Calculated properties

We ran rev-vdW-DF2 on the reaction Al(C₂H₅)₃* → Al(C₂H₅)₂* + C₂H₅* on Al/Rh-terminated RhAl(110) precovered with 5.9 Cl per nm² (1.01 nm² cell) (remark: the saddle has no imaginary mode on a rigid slab; the layer rearranges into a higher form than its reference, and a lower one may exist) and found that its d(Al–C) at the transition state for the bond being cleaved is 3.14 angstrom, its q_ads(TS), net Bader charge is 0.58 e and its zero-point energy correction to the forward activation energy is 0.00 eV.